Computed values

Within r2SCAN, ordered SrIn1.5Ga2Al0.5 (space group P-4m2, tetragonal) is found to have a L* (CIELAB colour) of 81, a CIELAB a* of 3, a b* coordinate in CIELAB colour space of -3 and a C* value in CIELAB color space of 4. Sc2Re3Al (space group P63/mmc) was studied in r2SCAN, where its L* (CIELAB colour) equals 81, its CIELAB a* equals -2, its b* coordinate in CIELAB colour space equals 2 and its C* value in CIELAB color space equals 3. Ba2ZnIn3Ga4 (space group P-4m2, tetragonal) was studied in r2SCAN, where its L* (CIELAB colour) equals 81, its CIELAB a* equals 1, its b* coordinate in CIELAB colour space equals -1 and its C* value in CIELAB color space equals 1. Within r2SCAN, YPt2Ga (space group P63/mmc, hexagonal) is found to have a L* (CIELAB colour) of 76, a CIELAB a* of 4, a b* coordinate in CIELAB colour space of 4 and a C* value in CIELAB color space of 5.